Computed values

At the DFT (r2SCAN) level, N on O's site with added H near the interface of amorphous SiO2 on β-Ga2O3(-201) (3.1 Å into the β-Ga2O3 from interface 1) (remark: one site in one model; the passivant doesn't stay bonded at the defect; not checked against measurements) shows a binding energy (positive if bound) relative to interstitial H 5.2 Å into the β-Ga2O3 (Fermi level at the VBM of β-Ga2O3) of -0.21 eV.